Simulation summary

1. bare, unpassivated (110) GaAs, surface Ga atom (bonded to 3 As, and to N of the adsorbate; 0.2 Å below the adsorbate-free surface's top heavy atom; one of 2 alike) beside intact adsorbed Sn(NMe2)4, adsorption density 0.74 nm⁻²: PBEsol ΔSCF on r2SCAN+rVV10 geometries (remark: its lab check passed, but had no case like this; partly dissociated, with a bond stretched by over 18%) Ga 2p3/2 CLS relative to the substrate component -0.08 eV